Relaxed structures from a DFT study of these cases:
- the reaction YCl3(THF)* + THF(g) → YCl3(THF)2* at a top Y atom (originally bonded to 5 O) on bare bixbyite Y2O3(111)
- the reaction YCl3(THF)2* + 3 H* (on O) → Y vacancy holding 3 H + YCl3(THF)2(g) at a top Y atom (originally bonded to 5 O) on bare bixbyite Y2O3(111)
- the reaction Y* + 3 HCl(g) + 2 THF(g) → Y vacancy holding 3 H + YCl3(THF)2(g) at a top Y atom (originally bonded to 5 O) on bare bixbyite Y2O3(111)
- the etch reaction 1/2 Y2O3(s) + 3 HCl(g) + 2 THF(g) → YCl3(THF)2(g) + 1.5 H2O(g) of bulk Y2O3 (Ia-3)
- a top Y atom (originally bonded to 5 O) carrying 3 Cl and 1 THF (the surface has 3 H on its O atoms) on bare bixbyite Y2O3(111)
- a top Y atom (originally bonded to 5 O) carrying 3 Cl and 2 THF (the surface has 3 H on its O atoms) on bare bixbyite Y2O3(111)

They can include metastable forms and reference structures, such as a clean host or a free molecule. Learned potentials proposed many of the starting structures, and made any amorphous part.

A slab (C8Cl3H19O74Y48), relaxed in r2SCAN+rVV10 with the first 40 atoms held:
152
Lattice="14.9658 0 0 -7.4829 12.9608 0 0 0 27.5" pbc="T T F"
O -0.028 6.558 6
O -1.793 9.699 6
O 1.81 9.658 6
O 3.585 6.307 6.317
O -3.818 6.697 6.316
O 0.222 12.912 6.317
O 9.199 3.11 6.449
O 7.665 6.412 6.45
O 10.955 0.029 6.457
O 5.573 3.434 6.451
O 2.027 3.454 6.459
O 9.457 9.473 6.458
Y -0.003 8.639 6.75
Y 7.278 2.026 6.811
Y 9.565 5.29 6.811
Y 5.596 5.64 6.811
Y -1.866 5.791 6.893
Y 3.394 8.45 6.894
Y -1.538 11.675 6.894
Y 11.103 2.109 7.04
Y 3.754 2.286 7.041
Y 1.62 5.534 7.039
Y 7.582 8.562 7.041
Y -3.504 8.785 7.039
Y 1.873 11.597 7.039
Y 0.318 2.337 7.259
Y -5.621 11.512 7.259
Y 5.294 12.068 7.259
O 1.976 0.774 7.368
O 13.301 1.325 7.368
O 7.161 10.857 7.368
O 5.379 0.816 7.641
O 11.563 4.25 7.64
O 5.496 7.889 7.642
O -0.355 4.382 7.806
O 3.86 10.463 7.805
O -3.515 11.071 7.805
O -1.696 7.598 8.076
O 1.743 7.694 8.076
O -0.058 10.624 8.076
O 7.522 2.281 8.987
O 5.666 5.271 8.985
O 9.205 5.416 8.965
O 11.026 1.889 9.219
O 3.624 2.488 9.218
O 7.821 8.579 9.204
O -4.052 8.654 9.338
O 1.995 5.142 9.369
O -5.811 11.652 9.438
O 2.039 12.145 9.357
O 5.52 12.155 9.449
O 0.271 2.098 9.458
Y 2.148 0.881 9.813
Y 5.609 1.328 9.846
Y 10.992 4.162 9.829
Y 5.863 7.422 9.808
Y 7.173 10.66 9.804
Y 13.096 1.388 9.895
Y 0.004 4.325 9.999
Y -3.75 10.794 10
Y 3.726 10.796 9.99
Y 7.505 4.316 10.082
Y 3.947 4.488 10.213
Y 1.814 7.286 10.202
Y 9.377 7.294 10.212
Y -2.15 7.757 10.17
Y 0.301 10.948 10.193
Y 9.114 1.239 10.28
O -0.294 6.529 10.609
O 2.004 9.486 10.639
O -1.718 9.93 10.553
O -1.987 3.489 10.725
O 5.468 9.434 10.657
O -3.449 12.938 10.681
O 11.349 6.158 10.819
O 3.924 6.771 10.796
O 7.17 0.064 10.917
O 9.295 3.401 10.977
O 5.731 3.224 11.085
O 7.429 6.377 11.066
O 1.687 1.046 11.952
O 7.496 11.007 11.963
O 13.041 0.95 12.137
O 0.358 4.245 12.246
O -3.99 10.543 12.219
O 3.794 11.106 12.192
O 9.519 0.664 12.333
O 9.597 7.844 12.348
O 3.396 4.412 12.399
H 8.432 3.667 12.454
O 0.234 10.622 12.515
O 1.599 7.412 12.724
O -1.969 7.853 12.706
Y -1.898 10.064 12.733
Y -0.31 6.328 12.777
Y -1.494 3.139 12.947
Y 2.201 9.658 12.886
Y 5.639 9.862 12.882
Y -3.706 6.436 12.995
Y 3.759 6.59 12.973
Y -3.897 12.827 12.986
Y 1.946 2.852 13.138
Y 9.022 9.92 13.113
Y 0.15 12.724 13.132
Y 0.065 0.042 13.189
Y 11.298 -0.001 13.232
Y 5.446 3.534 13.219
O 7.788 3.97 13.15
Y 7.677 6.543 13.289
O 5.624 5.707 13.479
O 3.889 1.972 13.649
O -2.014 5.15 13.599
O 4.007 8.649 13.599
O -1.916 12.076 13.565
O 7.277 8.676 13.7
O 0.08 2.075 14.027
O -5.7 11.93 14.004
O 9.612 5.679 14.171
O 5.719 11.836 14.256
O 2.068 11.688 14.382
Cl 11.327 2.356 14.73
Cl 7.1 1.722 15.005
Y 9.013 3.898 15.086
H 5.836 11.645 15.191
H 2.036 11.55 15.332
H -2.667 4.666 16.039
Cl 7.098 5.205 16.229
H -3.003 7.329 16.175
H 9.365 0.737 16.31
H 9.584 6.866 16.258
O 10.416 5.07 16.826
C 11.823 4.762 17.02
C 10.192 6.48 17.075
O 9.297 2.577 17.204
C -3.39 7.095 17.174
C 9.389 1.144 17.319
H 11.881 3.81 17.548
H 7.463 0.162 17.609
H -1.505 6.05 17.645
H 10.352 0.903 17.784
C -2.582 5.949 17.78
H -3.381 8.008 17.771
H 9.636 6.573 18.013
H 6.746 2.321 18.139
C 8.203 0.706 18.193
H 8.407 4.053 18.314
C 8.738 3.027 18.454
C 7.623 2.034 18.721
H -2.792 5.865 18.85
H 8.544 0.064 19.007
H 9.522 2.983 19.222
H 7.347 1.989 19.774

A slab (C8Cl3H19O74Y48), relaxed in r2SCAN+rVV10 with the first 40 atoms held:
152
Lattice="14.9658 0 0 -7.4829 12.9608 0 0 0 27.5" pbc="T T F"
O -0.028 6.558 6
O -1.793 9.699 6
O 1.81 9.658 6
O 3.585 6.307 6.317
O -3.818 6.697 6.316
O 0.222 12.912 6.317
O 9.199 3.11 6.449
O 7.665 6.412 6.45
O 10.955 0.029 6.457
O 5.573 3.434 6.451
O 2.027 3.454 6.459
O 9.457 9.473 6.458
Y -0.003 8.639 6.75
Y 7.278 2.026 6.811
Y 9.565 5.29 6.811
Y 5.596 5.64 6.811
Y -1.866 5.791 6.893
Y 3.394 8.45 6.894
Y -1.538 11.675 6.894
Y 11.103 2.109 7.04
Y 3.754 2.286 7.041
Y 1.62 5.534 7.039
Y 7.582 8.562 7.041
Y -3.504 8.785 7.039
Y 1.873 11.597 7.039
Y 0.318 2.337 7.259
Y -5.621 11.512 7.259
Y 5.294 12.068 7.259
O 1.976 0.774 7.368
O 13.301 1.325 7.368
O 7.161 10.857 7.368
O 5.379 0.816 7.641
O 11.563 4.25 7.64
O 5.496 7.889 7.642
O -0.355 4.382 7.806
O 3.86 10.463 7.805
O -3.515 11.071 7.805
O -1.696 7.598 8.076
O 1.743 7.694 8.076
O -0.058 10.624 8.076
O 5.643 5.287 8.945
O 7.612 2.302 9.014
O 9.221 5.342 9.005
O 3.627 2.457 9.206
O 7.811 8.56 9.215
O 10.941 1.988 9.261
O 2.006 5.105 9.325
O 0.26 2.071 9.434
O -4.048 8.636 9.361
O -5.812 11.675 9.442
O 2.034 12.134 9.372
O 5.51 12.152 9.446
Y 5.589 1.305 9.828
Y 13.112 1.389 9.849
Y 11.139 4.272 9.757
Y 5.783 7.476 9.827
Y 2.124 0.891 9.887
Y 7.348 4.377 9.909
Y 7.198 10.648 9.86
Y 0.035 4.284 10.015
Y -3.744 10.785 10.015
Y 3.732 10.786 10.024
Y 3.925 4.462 10.191
Y 1.835 7.224 10.21
Y 9.388 7.28 10.235
Y -2.061 7.739 10.216
Y 0.255 10.862 10.228
Y 9.103 1.085 10.27
O -0.247 6.421 10.609
O 1.985 9.452 10.574
O -1.736 9.927 10.629
O 4.028 0.007 10.712
O -2.02 3.497 10.671
O 5.446 9.467 10.689
O 7.154 0.001 10.816
O -3.582 6.216 10.856
O 3.937 6.683 10.859
O 5.776 3.234 11.004
O 7.316 6.353 11.022
Cl 9.307 3.789 11.747
O 13.209 0.946 11.991
O 1.652 1.11 12.046
O 7.589 10.888 11.996
O 0.261 4.065 12.218
O -4.054 10.537 12.166
O 3.634 11.094 12.237
O 3.417 4.25 12.274
O 9.501 0.788 12.389
O 9.465 7.639 12.39
O 1.639 7.374 12.518
O -1.761 7.779 12.564
O 0.235 10.608 12.634
Y 2.167 9.511 12.783
Y -1.767 3.112 12.916
Y -0.166 6.15 12.858
Y -2.014 9.991 12.887
Y 5.596 9.933 12.999
Y -3.999 12.832 13.012
Y -0.077 12.837 13.046
Y 3.64 6.39 13.119
Y -3.562 6.692 13.111
Y 11.539 0.087 13.222
Y 5.43 3.288 13.187
Y 7.509 6.661 13.194
Y 7.509 12.816 13.161
Y 1.933 3.008 13.275
Y 9.168 9.804 13.305
O 7.218 2.021 13.509
O -2.07 5.172 13.602
O 5.687 5.464 13.614
O 3.994 8.509 13.56
O -2.026 12.07 13.592
O 3.814 1.953 13.813
O 7.24 8.653 13.761
O 11.415 2.221 13.881
O 5.722 11.88 14.029
O -5.694 11.879 14.059
Y 9.275 2.423 14.17
O -0.07 2.049 14.263
O -3.742 8.78 14.337
O 1.816 5.204 14.372
Cl 9.404 5.316 14.72
H -0.264 1.982 15.203
Cl 1.829 12.692 15.204
H 1.725 5.31 15.323
H -3.646 8.819 15.292
H 11.743 3.796 15.724
H 5.605 1.808 15.754
O 7.304 3.002 16.034
H 12.695 1.674 16.282
H 7.004 5.018 16.332
H 7.032 0.978 16.392
C 6.45 1.899 16.447
O 10.133 2.769 16.489
C 11.434 3.361 16.672
C 7.122 4.117 16.934
C 12.299 2.204 17.15
H 4.986 4.063 17.215
H 9.143 1.25 17.449
H 11.342 4.145 17.435
H 11.32 0.283 17.505
H 8.02 4.219 17.553
C 9.944 1.953 17.657
C 5.988 2.255 17.848
H 13.129 2.543 17.771
C 5.891 3.776 17.758
C 11.304 1.294 17.911
H 5.047 1.77 18.105
H 9.655 2.609 18.488
H 6.741 1.968 18.588
H 5.885 4.277 18.726
H 11.521 1.238 18.978

A slab (C8Cl3H19O74Y48), relaxed in r2SCAN+rVV10 with the first 40 atoms held:
152
Lattice="14.9658 0 0 -7.4829 12.9608 0 0 0 27.5" pbc="T T F"
O -0.028 6.558 6
O -1.793 9.699 6
O 1.81 9.658 6
O 3.585 6.307 6.317
O -3.818 6.697 6.316
O 0.222 12.912 6.317
O 9.199 3.11 6.449
O 7.665 6.412 6.45
O 10.955 0.029 6.457
O 5.573 3.434 6.451
O 2.027 3.454 6.459
O 9.457 9.473 6.458
Y -0.003 8.639 6.75
Y 7.278 2.026 6.811
Y 9.565 5.29 6.811
Y 5.596 5.64 6.811
Y -1.866 5.791 6.893
Y 3.394 8.45 6.894
Y -1.538 11.675 6.894
Y 11.103 2.109 7.04
Y 3.754 2.286 7.041
Y 1.62 5.534 7.039
Y 7.582 8.562 7.041
Y -3.504 8.785 7.039
Y 1.873 11.597 7.039
Y 0.318 2.337 7.259
Y -5.621 11.512 7.259
Y 5.294 12.068 7.259
O 1.976 0.774 7.368
O 13.301 1.325 7.368
O 7.161 10.857 7.368
O 5.379 0.816 7.641
O 11.563 4.25 7.64
O 5.496 7.889 7.642
O -0.355 4.382 7.806
O 3.86 10.463 7.805
O -3.515 11.071 7.805
O -1.696 7.598 8.076
O 1.743 7.694 8.076
O -0.058 10.624 8.076
O 5.649 5.283 8.946
O 7.616 2.3 9.014
O 9.221 5.34 9.007
O 3.63 2.458 9.206
O 7.812 8.558 9.214
O 10.941 1.988 9.263
O 2.008 5.107 9.323
O 0.263 2.073 9.431
O -4.048 8.635 9.362
O -5.812 11.673 9.441
O 2.03 12.141 9.379
O 5.507 12.15 9.444
Y 5.588 1.302 9.823
Y 13.115 1.39 9.841
Y 11.136 4.269 9.762
Y 5.784 7.473 9.826
Y 2.125 0.889 9.881
Y 7.356 4.375 9.914
Y 7.196 10.646 9.858
Y 0.036 4.287 10.011
Y -3.746 10.781 10.016
Y 3.729 10.782 10.021
Y 3.925 4.464 10.186
Y 1.833 7.229 10.21
Y 9.389 7.278 10.236
Y -2.059 7.742 10.216
Y 0.252 10.878 10.238
Y 9.105 1.093 10.284
O -0.247 6.423 10.608
O 1.974 9.458 10.576
O -1.733 9.932 10.633
O 4.029 0.001 10.706
O -2.017 3.496 10.666
O 5.444 9.465 10.685
O 7.153 0.024 10.841
O -3.58 6.216 10.855
O 3.935 6.685 10.854
O 5.784 3.221 11.006
O 7.318 6.352 11.021
Cl 9.306 3.775 11.769
O 13.221 0.94 11.978
O 1.649 1.102 12.035
O 7.593 10.877 11.992
O 0.265 4.067 12.211
O -4.05 10.529 12.168
O 3.635 11.091 12.228
O 3.416 4.251 12.265
O 9.486 0.798 12.412
O 9.464 7.628 12.394
O 1.636 7.381 12.518
O -1.761 7.782 12.565
O 0.237 10.636 12.642
Y 2.162 9.519 12.786
Y -1.755 3.106 12.907
Y -0.165 6.151 12.856
Y -2.007 9.999 12.891
Y 5.596 9.928 12.995
Y -4.003 12.824 13.004
Y 3.636 6.391 13.114
Y -3.562 6.689 13.11
Y 7.513 12.809 13.149
Y -0.078 12.872 13.075
Y 11.546 0.081 13.202
Y 5.423 3.28 13.174
Y 7.508 6.655 13.192
Y 1.932 3.004 13.262
Y 9.17 9.797 13.309
O -2.069 5.17 13.59
O 5.682 5.458 13.596
O 3.991 8.51 13.554
O -2.027 12.079 13.592
O 7.231 2.07 13.657
O 3.808 1.944 13.782
O 7.239 8.648 13.757
O 11.445 2.206 13.864
O 5.724 11.878 14.02
O -5.695 11.873 14.055
O -0.055 2.039 14.247
Y 9.334 2.402 14.263
O -3.745 8.766 14.343
O 1.814 5.201 14.364
Cl 9.37 5.297 14.746
H -0.248 1.955 15.185
Cl 1.867 12.636 15.185
H 1.737 5.308 15.316
H -3.65 8.777 15.3
H 6.717 4.137 15.455
H 11.778 4.08 15.567
H 5.018 2.398 15.848
H 12.972 1.203 16.105
H 6.342 0.595 16.424
O 7.989 2.807 16.377
C 6.792 3.602 16.402
H -1.1 3.471 16.455
O 10.748 2.637 16.618
C 11.705 3.723 16.594
C 5.64 2.632 16.716
H 10.841 0.645 17.096
C 12.802 1.639 17.093
C 13.039 3.152 17.094
C 6.365 1.359 17.203
H 6.904 4.353 17.193
H 11.332 4.533 17.228
H 8.546 1.06 17.3
C 11.317 1.576 17.396
C 7.794 1.834 17.415
H 4.991 3.052 17.485
H 13.41 1.103 17.822
H 5.927 0.94 18.109
H -1.71 3.495 18.108
H 7.919 2.331 18.387
H 11.124 1.759 18.463

A molecule (C8Cl3H16O2Y), relaxed in r2SCAN+rVV10:
30
C8Cl3H16O2Y
Y 0.33 0.037 0.155
Cl -0.356 1.5 -1.762
Cl -1.347 -1.675 0.895
Cl 2.555 0.271 1.268
O -0.585 1.648 1.56
C 0.129 2.903 1.796
C -0.948 3.889 2.201
C -2.146 3.405 1.385
C -2.024 1.901 1.507
H 0.613 3.195 0.859
H 0.886 2.705 2.552
H -1.156 3.812 3.271
H -0.662 4.916 1.977
H -3.101 3.77 1.761
H -2.041 3.703 0.34
H -2.43 1.351 0.658
H -2.456 1.513 2.432
O 1.176 -1.583 -1.284
C 0.323 -2.082 -2.361
C 0.387 -3.589 -2.232
C 1.822 -3.805 -1.751
C 1.997 -2.673 -0.757
H -0.674 -1.665 -2.22
H 0.74 -1.718 -3.302
H -0.324 -3.928 -1.476
H 0.168 -4.091 -3.174
H 2.525 -3.699 -2.58
H 1.979 -4.778 -1.287
H 3.012 -2.293 -0.66
H 1.609 -2.937 0.23
